First-principles data

Crystal & Space group & Case & Functional & Remark & Electron effective mass m* [m_0] \\
\hline
orthorhombic InPbClI$_2$ & Cmcm & isolated sheet, 1-layer-thick film & r2SCAN+rVV10 & - & 0.50 \\
hexagonal TeAsCl & P6$_3$mc & isolated sheet, N = 2 layers & rVV10 & - & 0.26 \\
monoclinic Na$_2$Li$_3$SbO$_5$ & Cm & - & r²SCAN & - & 0.47 \\
monoclinic Ag$_2$Cd$_3$HgAl$_2$S$_8$ & Pm & - & HSE & - & 0.21 \\
tetragonal Na$_2$HgSnSe$_4$ & I-4 & - & r2SCAN+D3(BJ) & - & 0.24 \\
cubic VMnAl$_2$ & F-43m & - & r2SCAN+rVV10 & doubtful & 0.53 \\
Cd5PbS6 & C2/m & - & r²SCAN & - & 0.27 \\
In3GaV4O16 & C2 & - & r²SCAN & doubtful & 2.59 \\
tetragonal Ag$_2$ZnBr$_4$ & P-42m & - & BLYP & - & 0.29 \\
Ag2Al2SSe3 & C2 & - & mBJ & - & 0.24 \\
cubic Na$_3$LiTi$_4$Ir$_4$Sn$_4$ & P-43m & - & GGA-PBEsol & - & 0.72 \\
monoclinic W$_3$Mo$_2$S$_7$Se$_3$ & Cm & isolated sheet, 1-layer-thick film & r²SCAN & - & 0.40 \\